First-principles data

formula	symmetry	theory	result
orthorhombic NaLi<sub>2</sub>Gd<sub>2</sub>AlSi<sub>2</sub>O<sub>8</sub>F<sub>4</sub>	#73	an estimate of Ce³⁺'s light (r2SCAN+U ΔSCF and a learned potential's force constants, scaled to measurement)	predicted energy of the 5d–4f luminescence of Ce³⁺ 2.46 eV
InBO3	P6322	DFT (r2SCAN)	formation energy per atom -2.24 eV per atom